Compound & Case & Functional & Remark & log10 of the net turnover frequency in s⁻¹ at 150 °C, neglecting competing reactions & log10 of the net turnover frequency in s⁻¹ at 250 °C, neglecting competing reactions & log10 of the net turnover frequency in s⁻¹ at 350 °C, neglecting competing reactions & log10 of the net turnover frequency in s⁻¹ at 450 °C, neglecting competing reactions \\
\hline
dried amorphous SiO$_{2}$ with 1.4 × 10¹⁴ free OH/cm² and strained, exposed surface Si & reaction BCl3 → BCl2* + Cl*, surface cell area 1.45 nm², p = 10 Pa & transition-state theory on rev-vdW-DF2//r2SCAN+rVV10 & this method missed its lab check on sticking probabilities; one patch of a glass that a learned potential made; the product can fall back, so it assumes a further step that takes 1 s; the slab has a lower form & 1.4 & 1.2 & 0.1 & -1.6 \\